First-principles data

crystal, symmetry, case, theory, remark, theoretical band gap [eV]
BP0.892As0.108, F-43m, random alloy, HSE, -, 1.94
Sn2ZnMgAs4, I-4, -, r²SCAN+rVV10, -, 0.63
BiLiP2S6, P-1, -, r²SCAN+rVV10, -, 1.88
PbxGe1−xSe (x = 0.622), Fm-3m, disordered solid solution, HSE, "The cell didn't keep the structure that is given, since the atoms of one kind of site moved 0.12 Å together, so its values are those of a distorted form", 1.08